First-principles data

Compound	Space group	System	Functional	Remark	⁶⁹Ga principal hyperfine coupling constant (smallest in magnitude) [MHz]	⁶⁹Ga A-tensor eigenvalue of intermediate magnitude [MHz]	⁶⁹Ga principal hyperfine coupling constant (largest in magnitude) [MHz]
wurtzite GaN	P63mc	substitutional Au on the Ga site, charge -1, spin 1/2, about C3v symmetry, nucleus: Ga with 4 N at 1.92 to 1.96 Å, 3.21 Å from the atom with the most spin, mean of 3 alike	HSE06	the isotropic part lacks core polarization	-43.6	-46.3	-46.9
monoclinic Ga2O3	-	substitutional In on the Ga site next to substitutional Be on the Ga site, charge 0, spin 1/2, on the Ga site with 4 O at a mean 1.84 Å and the Ga site with 6 O at a mean 2.00 Å, about C1 symmetry, nucleus: Ga with 6 O at 1.91 to 2.10 Å, 2.1 Å from the atom with the most spin	HSE06	the isotropic part lacks core polarization	-42.8	-43.4	-44.7